Relaxed structures from a DFT study of P on Ga's site at the Ga core of the 90° Shockley partial in GaAs (F-43m)

They can include metastable forms and reference structures, such as a clean host or a free molecule. Learned potentials proposed many of the starting structures, and made any amorphous part.

The defect in the dipole's cell (As288Ga287P, charge +1, net moment 1 μB), relaxed in r2SCAN:
576
Lattice="19.6274 -19.6999 0.0151 21.968 19.6999 -0.0305 0 0 16.0337" pbc="T T T"
Ga 22.712 -15.986 0.018
As 22.622 -13.534 0.007
Ga 17.999 -12.707 0.01
Ga 24.908 -12.688 0.007
As 10.979 -10.248 0.014
As 17.968 -10.248 0.007
As 24.881 -10.245 0.001
Ga 20.288 -9.433 0.007
As 20.324 -6.976 0.008
As 27.2 -6.992 0.002
Ga 22.642 -6.158 0.004
Ga 29.503 -6.202 0.021
Ga 8.593 -6.111 0.003
As 22.764 -3.697 0.003
As 29.559 -3.745 0.013
Ga 18.192 -2.868 0.002
Ga 25.082 -2.866 -0.005
As 3.506 -0.4 0.017
As 18.529 -0.424 0.003
As 35.443 2.829 -0.001
As 7.647 2.898 0.029
As 21.143 2.869 -0.001
As 14.375 3.001 0.012
Ga 23.473 3.708 -0.005
Ga 37.754 3.714 -0.018
Ga 16.657 3.755 0.01
As 30.6 6.107 0.026
As 16.716 6.189 0.011
As 23.583 6.164 -0.002
Ga 12.15 6.992 -0.011
Ga 19.01 6.994 0.001
Ga 25.912 6.978 -0.001
Ga 32.937 6.961 -0.006
As 12.137 9.419 -0.007
As 19.027 9.441 0.003
As 25.948 9.441 -0.006
Ga 14.434 10.21 0.03
Ga 21.324 10.269 -0.008
Ga 28.272 10.264 0.003
As 21.286 12.725 -0.015
As 28.247 12.732 -0.014
Ga 16.688 13.466 -0.01
Ga 23.589 13.55 -0.02
Ga 18.848 16.8 -0.027
Ga 7.925 0.435 0.099
Ga 30.584 3.621 0.082
As 14.404 12.647 0.07
Ga 31.868 -3.016 0.214
Ga 13.895 0.619 0.28
As 32.423 -0.626 0.719
Ga 11.66 0.625 1.336
As 34.717 -0.614 1.736
Ga 12.179 -6.053 1.941
As 12.247 -3.569 1.856
As 28.786 -0.476 1.949
Ga 24.324 0.424 1.934
As 10.98 2.942 1.918
As 16.981 -16.814 2.004
Ga 19.284 -15.983 2.011
As 19.17 -13.532 2.009
As 26.047 -13.499 2.002
Ga 14.47 -12.74 2.012
Ga 21.473 -12.711 2.012
As 14.465 -10.258 2.006
As 21.439 -10.259 2.009
As 28.306 -10.249 1.997
Ga 30.617 -9.504 2.008
Ga 9.814 -9.386 2.021
Ga 16.801 -9.431 2.014
Ga 23.742 -9.439 2.01
As 30.605 -7.078 2.011
As 16.84 -6.963 2.019
As 23.77 -6.987 2.008
As 9.827 -6.891 2.004
Ga 19.178 -6.152 2.014
Ga 26.073 -6.176 2.004
As 5.023 -3.67 2.014
As 19.305 -3.692 2.019
As 26.164 -3.72 2
Ga 35.103 -3.033 2.004
Ga 21.643 -2.863 2.005
Ga 28.467 -2.933 2.014
Ga 14.692 -2.808 1.981
As 21.969 -0.414 1.987
Ga 4.643 0.432 2.046
Ga 17.505 0.412 2.037
Ga 39.281 0.434 1.951
As 4.236 2.877 1.998
As 17.724 2.869 2.013
As 24.636 2.872 1.988
Ga 34.152 3.577 2.004
Ga 20.026 3.699 2.008
Ga 27.008 3.67 1.996
Ga 6.485 3.767 1.996
Ga 13.224 3.83 1.984
As 27.087 6.14 1.998
As 34.099 6.078 1.99
As 13.277 6.245 2.012
As 20.131 6.154 2.005
Ga 29.434 6.946 2.036
Ga 8.702 7.025 1.964
Ga 15.583 6.99 2.016
Ga 22.438 6.988 2.003
As 15.585 9.424 2.029
As 22.473 9.446 1.999
As 29.461 9.435 2.007
Ga 17.875 10.244 2.008
Ga 24.786 10.272 1.997
As 17.834 12.691 2.005
As 24.76 12.733 1.989
Ga 20.119 13.527 1.991
Ga 27.077 13.568 1.994
As 20.008 15.981 1.975
Ga 22.288 16.82 1.968
As 21.977 19.278 1.952
Ga 32.89 -6.3 2.116
Ga 7.342 -2.798 2.051
As 15.214 -0.399 2.068
As 31.706 2.773 2.134
As 32.852 -3.87 2.238
As 7.018 -0.345 2.201
Ga 31.03 0.398 2.451
As 11.76 -0.363 3.648
Ga 11.19 -2.752 3.912
As 38.075 -0.428 3.893
Ga 27.641 0.404 3.905
Ga 35.69 0.418 3.868
Ga 9.859 3.811 3.941
As 20.435 -16.823 4.013
Ga 22.724 -15.991 4.02
As 15.675 -13.539 4.011
As 22.616 -13.543 4.016
Ga 17.998 -12.716 4.012
Ga 24.905 -12.719 4.021
As 10.979 -10.258 4.019
As 17.971 -10.257 4.013
As 24.866 -10.276 4.016
Ga 27.159 -9.474 4.006
Ga 13.303 -9.386 4.002
Ga 20.29 -9.44 4.014
As 20.327 -6.984 4.013
As 27.157 -7.043 4.01
As 13.323 -6.897 3.981
Ga 29.466 -6.333 4.015
Ga 22.643 -6.164 4.014
Ga 15.681 -6.109 4.021
Ga 8.671 -6.006 4.017
As 29.458 -3.919 4.002
As 36.235 -3.766 4.027
As 22.76 -3.706 4.007
As 15.778 -3.643 4.033
As 8.699 -3.497 4.014
Ga 3.778 -2.88 4.006
Ga 25.072 -2.879 4.002
Ga 18.162 -2.849 4.021
As 3.433 -0.425 3.987
As 25.342 -0.425 3.976
Ga 1.117 0.423 3.977
Ga 20.871 0.418 4.027
As 28.147 2.828 4.024
As 14.291 2.869 3.966
As 21.157 2.869 4.008
As 35.414 2.86 3.99
As 7.579 2.997 4.005
Ga 16.586 3.685 4.008
Ga 23.488 3.702 3.998
Ga 37.751 3.703 3.972
As 16.684 6.139 4.017
As 9.85 6.239 3.952
As 23.596 6.164 4.001
Ga 32.938 6.948 4.003
Ga 12.141 7.022 4.012
Ga 18.984 6.961 4.008
Ga 25.925 6.987 4
As 12.131 9.447 4.015
As 19.011 9.413 4.007
As 25.968 9.457 3.997
Ga 14.441 10.197 4.041
Ga 21.308 10.25 4.003
Ga 28.299 10.299 4.004
As 21.269 12.706 3.996
As 28.305 12.784 3.991
Ga 16.688 13.483 4.017
Ga 23.57 13.53 3.99
As 23.451 15.985 3.976
Ga 18.849 16.819 3.972
As 18.521 -0.407 4.082
Ga 14.06 0.396 4.057
Ga 30.567 3.613 4.129
As 30.594 6.1 4.068
As 14.422 12.625 4.079
Ga 31.667 -3.043 4.242
Ga 8.077 0.609 4.281
As 31.15 -0.639 4.769
Ga 10.309 0.6 5.334
As 28.848 -0.624 5.763
As 34.777 -0.479 5.919
Ga 39.233 0.421 5.911
As 10.946 2.921 5.913
As 21.952 19.281 5.936
As 16.954 -16.823 6.01
Ga 19.265 -15.993 6.015
As 19.159 -13.539 6.02
As 26.047 -13.51 6.035
Ga 14.506 -12.698 6.015
Ga 21.467 -12.722 6.022
As 21.431 -10.269 6.022
As 28.308 -10.259 6.008
As 14.482 -10.23 6.004
Ga 23.737 -9.461 6.026
Ga 30.61 -9.482 6.034
Ga 9.815 -9.394 6.023
Ga 16.815 -9.421 6.014
As 30.603 -7.054 6.041
As 16.853 -6.962 6.011
As 23.757 -7.008 6.023
As 9.826 -6.902 6.019
Ga 19.187 -6.151 6.016
Ga 26.058 -6.207 6.017
Ga 12.173 -6.053 6.004
As 26.125 -3.76 6.015
As 4.993 -3.707 5.999
As 19.315 -3.697 6.013
As 12.227 -3.566 6.003
Ga 28.423 -3.029 5.988
Ga 21.651 -2.868 6.013
Ga 35.077 -2.943 6.014
Ga 7.297 -2.822 5.99
As 21.98 -0.42 6.025
Ga 4.457 0.413 6.024
Ga 24.3 0.436 6.002
As 4.231 2.875 6.008
As 17.697 2.863 6.017
As 24.619 2.881 6.011
Ga 13.236 3.715 5.977
Ga 20.015 3.686 6.008
Ga 26.975 3.698 6.001
Ga 34.232 3.693 6.033
Ga 6.493 3.754 6.028
As 20.123 6.145 6.011
As 13.259 6.162 5.997
As 27.076 6.159 6.011
As 34.153 6.156 6.006
Ga 8.708 7.006 5.97
Ga 15.558 6.96 6.022
Ga 22.434 6.974 6.005
Ga 29.419 6.973 6.045
As 15.574 9.4 6.041
As 22.467 9.432 6.005
As 29.455 9.45 6.016
Ga 17.868 10.219 6.012
Ga 24.781 10.253 6.001
As 17.836 12.665 6.009
As 24.746 12.712 5.992
Ga 20.113 13.526 5.998
Ga 27.061 13.539 5.987
As 19.998 15.984 5.982
Ga 22.278 16.822 5.978
Ga 32.898 -6.29 6.093
Ga 14.64 -2.781 6.058
As 6.733 -0.415 6.051
Ga 17.323 0.42 6.079
As 31.907 2.826 6.148
As 32.866 -3.857 6.171
As 14.927 -0.333 6.209
Ga 32.549 0.443 6.455
As 10.182 -0.393 7.638
Ga 10.814 -2.776 7.906
As 25.503 -0.423 7.941
Ga 27.896 0.418 7.898
Ga 35.925 0.391 7.877
Ga 9.871 3.777 7.923
As 20.425 -16.826 8.02
Ga 22.715 -15.995 8.016
As 15.677 -13.529 8.023
As 22.622 -13.543 8.026
Ga 17.998 -12.707 8.025
Ga 24.918 -12.722 8.045
As 24.886 -10.27 8.035
As 10.979 -10.25 8.032
As 17.967 -10.248 8.024
Ga 13.312 -9.41 8.013
Ga 20.287 -9.433 8.024
Ga 27.181 -9.446 8.014
As 20.323 -6.975 8.025
As 27.2 -6.998 8.022
As 13.351 -6.935 7.991
Ga 22.642 -6.158 8.024
Ga 29.503 -6.206 8.039
Ga 8.591 -6.119 8.021
Ga 15.702 -6.138 8.019
As 36.224 -3.795 8.002
As 8.501 -3.661 8.009
As 15.828 -3.681 8.015
As 22.763 -3.697 8.021
As 29.56 -3.748 8.031
Ga 3.795 -2.879 8.01
Ga 18.188 -2.868 8.022
Ga 25.082 -2.865 8.013
As 3.396 -0.433 8.034
As 18.518 -0.423 8.032
As 38.221 -0.436 7.955
Ga 1.069 0.415 8.006
Ga 7.881 0.366 8.039
Ga 20.844 0.419 8.009
As 7.643 2.847 7.988
As 35.442 2.828 8.016
As 21.14 2.868 8.017
As 28.184 2.857 7.982
As 14.359 2.994 8.014
Ga 16.643 3.748 8.022
Ga 23.471 3.706 8.012
Ga 37.752 3.714 7.999
As 30.6 6.107 8.043
As 9.842 6.205 7.965
As 16.709 6.182 8.026
As 23.581 6.161 8.015
Ga 12.141 6.981 7.996
Ga 19.004 6.988 8.017
Ga 25.91 6.974 8.017
Ga 32.937 6.96 8.011
As 12.133 9.41 8.007
As 19.021 9.434 8.02
As 25.945 9.435 8.011
Ga 14.43 10.205 8.045
Ga 21.317 10.26 8.009
Ga 28.27 10.259 8.021
As 21.274 12.715 8.003
As 28.243 12.724 8.001
Ga 16.686 13.463 8.007
Ga 23.575 13.536 7.997
As 23.46 15.991 7.983
Ga 18.845 16.799 7.991
Ga 30.585 3.621 8.099
As 14.402 12.643 8.086
Ga 31.869 -3.018 8.231
Ga 13.877 0.614 8.296
As 32.427 -0.627 8.737
Ga 11.621 0.617 9.315
As 34.72 -0.617 9.754
As 12.236 -3.552 9.871
As 10.981 2.941 9.905
As 16.978 -16.815 10.022
Ga 19.28 -15.982 10.024
As 26.066 -13.59 10.042
As 19.166 -13.531 10.026
Ga 14.469 -12.741 10.029
Ga 21.47 -12.711 10.023
As 14.465 -10.258 10.023
As 21.438 -10.259 10.024
As 28.303 -10.274 10.013
Ga 30.612 -9.517 10.022
Ga 9.816 -9.389 10.039
Ga 16.8 -9.431 10.03
Ga 23.743 -9.443 10.028
As 30.602 -7.089 10.028
As 16.839 -6.963 10.036
As 23.77 -6.99 10.026
As 9.829 -6.895 10.02
Ga 19.177 -6.152 10.03
Ga 26.072 -6.178 10.021
Ga 12.177 -6.04 9.962
As 5.01 -3.674 10.025
As 19.305 -3.693 10.036
As 26.165 -3.721 10.017
Ga 35.102 -3.037 10.022
Ga 21.642 -2.861 10.021
Ga 28.468 -2.934 10.03
Ga 7.323 -2.79 10.035
Ga 14.682 -2.809 9.999
As 28.787 -0.477 9.965
As 21.968 -0.413 10.005
Ga 4.566 0.407 10.011
Ga 24.324 0.426 9.951
Ga 39.264 0.431 9.979
As 4.218 2.855 10.009
As 17.714 2.867 10.027
As 24.636 2.872 10.006
Ga 6.502 3.64 9.982
Ga 34.152 3.576 10.021
Ga 20.02 3.696 10.024
Ga 27.008 3.67 10.014
Ga 13.226 3.83 9.989
As 27.087 6.14 10.015
As 34.099 6.077 10.007
As 13.274 6.243 10.022
As 20.127 6.151 10.022
Ga 8.7 6.994 9.966
Ga 15.58 6.987 10.031
Ga 22.435 6.985 10.019
As 15.582 9.421 10.045
As 22.47 9.443 10.016
As 29.462 9.434 10.025
Ga 17.872 10.24 10.026
Ga 24.784 10.268 10.013
As 17.83 12.687 10.023
As 24.755 12.729 10.004
Ga 20.115 13.523 10.01
Ga 27.071 13.564 10.006
As 20.001 15.976 9.995
Ga 22.28 16.816 9.987
As 21.95 19.273 9.986
Ga 32.887 -6.306 10.133
As 15.177 -0.396 10.101
As 6.929 -0.347 10.148
Ga 17.479 0.412 10.064
Ga 29.435 6.946 10.054
As 31.707 2.773 10.151
As 32.851 -3.874 10.255
Ga 31.032 0.397 10.467
As 11.662 -0.327 11.678
Ga 11.176 -2.738 11.929
As 38.071 -0.43 11.923
Ga 27.643 0.405 11.92
Ga 35.687 0.416 11.891
Ga 9.924 3.796 11.946
As 20.435 -16.821 12.028
Ga 22.718 -15.978 12.021
As 15.674 -13.54 12.028
As 22.614 -13.536 12.028
Ga 17.996 -12.716 12.028
Ga 24.912 -12.739 12.026
As 10.98 -10.258 12.037
As 17.97 -10.258 12.029
As 24.87 -10.292 12.028
Ga 27.16 -9.482 12.018
Ga 13.303 -9.385 12.018
Ga 20.288 -9.441 12.028
As 20.327 -6.984 12.028
As 27.157 -7.05 12.025
As 13.323 -6.895 11.997
Ga 29.466 -6.337 12.03
Ga 22.641 -6.16 12.026
Ga 15.681 -6.109 12.038
Ga 8.67 -6.012 12.027
As 29.458 -3.922 12.019
As 36.233 -3.769 12.046
As 22.76 -3.704 12.022
As 15.777 -3.643 12.048
As 8.701 -3.495 11.993
Ga 3.781 -2.878 12.021
Ga 18.161 -2.85 12.037
Ga 25.073 -2.878 12.017
As 3.427 -0.425 12
As 25.344 -0.424 11.991
Ga 1.11 0.424 11.998
Ga 20.869 0.419 12.042
As 28.148 2.828 12.04
As 14.284 2.875 11.981
As 21.155 2.87 12.023
As 35.413 2.859 12.008
Ga 16.586 3.685 12.025
Ga 23.486 3.703 12.014
Ga 37.75 3.702 11.989
As 16.683 6.139 12.033
As 9.84 6.221 11.969
As 23.596 6.165 12.017
Ga 32.938 6.947 12.02
Ga 12.14 7.009 12.027
Ga 18.984 6.961 12.025
Ga 25.925 6.989 12.017
As 12.125 9.436 12.032
As 19.012 9.414 12.024
As 25.969 9.46 12.013
Ga 21.31 10.251 12.02
Ga 28.299 10.301 12.021
As 21.272 12.707 12.013
As 28.304 12.789 12.004
Ga 16.685 13.479 12.034
Ga 23.572 13.532 12.006
As 23.454 15.987 11.994
Ga 18.848 16.818 11.992
As 18.516 -0.407 12.098
Ga 14.001 0.408 12.08
As 7.637 2.92 12.097
Ga 30.568 3.613 12.146
As 30.595 6.1 12.085
Ga 14.437 10.19 12.057
As 14.419 12.62 12.096
Ga 31.667 -3.045 12.259
P 8.171 0.658 12.426
As 31.15 -0.64 12.785
Ga 10.4 0.673 13.507
As 28.848 -0.624 13.779
As 34.773 -0.48 13.939
Ga 39.243 0.423 13.937
As 16.957 -16.822 14.027
Ga 19.268 -15.992 14.031
As 19.158 -13.538 14.036
As 26.055 -13.518 14.043
Ga 14.506 -12.699 14.032
Ga 21.464 -12.72 14.038
As 21.43 -10.267 14.036
As 28.309 -10.261 14.023
As 14.483 -10.231 14.019
Ga 23.734 -9.453 14.029
Ga 9.816 -9.391 14.04
Ga 16.815 -9.423 14.031
As 16.854 -6.964 14.027
As 23.756 -7.003 14.032
As 9.826 -6.897 14.034
Ga 19.188 -6.153 14.031
Ga 26.058 -6.207 14.03
Ga 12.174 -6.053 14.019
As 26.125 -3.76 14.029
As 5.025 -3.662 14.015
As 19.317 -3.698 14.028
As 12.227 -3.561 14.012
Ga 28.423 -3.029 14.003
Ga 21.653 -2.867 14.028
Ga 35.076 -2.943 14.032
Ga 7.354 -2.811 13.969
As 21.985 -0.42 14.036
Ga 24.303 0.437 14.016
Ga 4.483 0.469 13.988
As 4.224 2.909 14.02
As 17.698 2.866 14.034
As 24.62 2.882 14.026
As 10.974 2.991 13.966
Ga 13.285 3.737 14.008
Ga 20.017 3.689 14.025
Ga 26.975 3.699 14.017
As 20.127 6.149 14.028
As 13.266 6.178 14.02
As 27.077 6.16 14.028
As 34.153 6.155 14.023
Ga 8.714 7.004 13.993
Ga 15.567 6.968 14.04
Ga 22.438 6.981 14.021
As 22.475 9.442 14.021
As 29.456 9.452 14.033
Ga 17.873 10.224 14.029
Ga 24.791 10.268 14.017
As 17.84 12.669 14.026
As 24.764 12.734 14.008
Ga 20.117 13.531 14.015
Ga 27.083 13.567 14.004
As 20.005 15.989 14
Ga 22.287 16.827 13.996
As 21.971 19.286 13.968
Ga 30.611 -9.484 14.052
As 30.602 -7.055 14.058
Ga 32.898 -6.292 14.11
Ga 14.642 -2.778 14.073
As 6.83 -0.321 14.06
Ga 17.318 0.422 14.092
Ga 6.494 3.746 14.104
Ga 34.232 3.693 14.05
Ga 29.419 6.974 14.061
As 15.578 9.407 14.059
As 32.865 -3.858 14.189
As 14.915 -0.327 14.216
As 31.906 2.825 14.165
Ga 32.546 0.443 14.473
As 10.192 -0.399 15.718
Ga 10.831 -2.802 15.932
Ga 27.896 0.417 15.914
Ga 35.925 0.393 15.895
As 20.43 -16.824 16.035
As 15.678 -13.528 16.04
Ga 13.313 -9.413 16.028
Ga 27.182 -9.438 16.028
As 13.353 -6.939 16.004
Ga 15.704 -6.139 16.033
As 36.227 -3.793 16.019
As 15.831 -3.682 16.028
As 8.504 -3.643 16.029
Ga 3.821 -2.859 16.034
As 25.503 -0.423 15.957
As 38.221 -0.435 15.972
Ga 1.135 0.421 16.019
Ga 20.852 0.42 16.02
As 28.184 2.857 15.999
Ga 9.883 3.81 15.986
As 9.846 6.231 15.998
As 23.482 16.008 15.999
